Calculated properties

Formula; Space group; Case; Method; Result
BaSr; Pm-3m, cubic; -; HISS; "density of states within about 0.2 eV of the Fermi level 1.417 states/eV per atom; mean Fermi velocity 2.498 10⁵ m/s"
Zr2Si3C5; I-4m2, tetragonal; -; r²SCAN; density of states within about 0.2 eV of the Fermi level 0.081 states/eV per atom
VZrCN; R3m, rhombohedral; -; MS1; "density of states within about 0.2 eV of the Fermi level 0.424 states/eV per atom; mean Fermi velocity 4.265 10⁵ m/s"
Co2RuSi2; I4/mmm, tetragonal; +1% (001) biaxial strain; mBEEF; "density of states within about 0.2 eV of the Fermi level 0.993 states/eV per atom; energy relative to the unstrained cell 1.740 meV/atom; mean in-plane stress, positive in tension 2.611 GPa"